When the H–Sc complex (H_i–Sc_Mg) in rocksalt MgO (charge +1, spin 1/2, about C3v symmetry, nucleus: Mg with 1 H at 1.88 Å and 6 O at 2.04 to 2.24 Å, 1.88 Å from the atom with the most spin, mean of 3 alike) is calculated with r2SCAN on HSE06 geometries (remark: this charge is never the stable one; the isotropic part lacks core polarization), the isotropic ²⁵Mg hyperfine coupling a is 2.07 MHz and the axial ²⁵Mg hyperfine coupling b (A∥ = a + 2b) is -0.47 MHz.
We ran DD-PBE0 on HSE06 geometries on the Mg–F complex (MgGa–FO) in monoclinic Ga2O3 (charge +1, spin 1/2, on the O site with 3 Ga at a mean 1.91 Å and the Ga site with 6 O at a mean 2.00 Å, about C1 symmetry, nucleus: Mg with 5 O at 1.96 to 2.13 Å and 1 F at 2.11 Å, part of the defect, 2.13 Å from the atom with the most spin) (remark: the isotropic part lacks core polarization) and found that its isotropic ²⁵Mg hyperfine coupling a is 2.17 MHz and its axial ²⁵Mg hyperfine coupling b (A∥ = a + 2b) is -0.30 MHz.